Simulation summary

When the V_{In}-V_{O} complex in InGaZnO4 (P2/m, no. 10) (ordered cations, In-site coordination 6 O (2.19 Å mean) and O-site coordination 3 In + 1 Zn (2.12 Å mean), magnetic moment 1 μB at charge +2 and 2 μB at charge +1, metastable structure in charge state +2) is calculated with DD-r2SCAN (remark: may be a broken-symmetry spin state; one charge is never the lowest (negative U)), the configuration-coordinate difference ΔQ between the q = +2 and q = +1 equilibrium geometries is 2.99 amu^½ Å and the largest atomic displacement between the +2 and +1 charge states is 0.14 Å.